Simulation summary

LaRuFeSi₂ (lanthanum ruthenium iron silicide) (space group I-4m2, no. 119), (100) facet, 6.2 Å thick by vdW-DF-cx → electronic density of states near the Fermi level (within about 0.2 eV) 0.752 states/eV per atom, spin polarization near EF -16.05 %, largest local spin magnetic moment μ_spin 2.052 μB
RbMgSb (rubidium magnesium antimonide) (space group P4/nmm, no. 129), (100) facet, 7.3 Å thick by WC (remark: doubtful: it includes the strain energy of another functional's geometry) → specific surface energy 0.49 J m⁻²
Sn₄S₆SeTe (space group Cm, no. 8), In_Sn defect (next to 5 S and 1 Te), 1/8 substitution by r2SCAN meta-GGA → substitution energy 0.13 eV
Zr-Pd-Ga compound ZrPd₆Ga (space group P4/mmm, no. 123), neutral V_Pd defect (next to 8 Pd and 4 Zr), 32-site supercell, all Δμ = 0 relative to the elemental phases by HSE06 hybrid DFT (remark: doubtful: it includes the strain energy of another functional's geometry) → defect formation enthalpy ΔHf 2.27 eV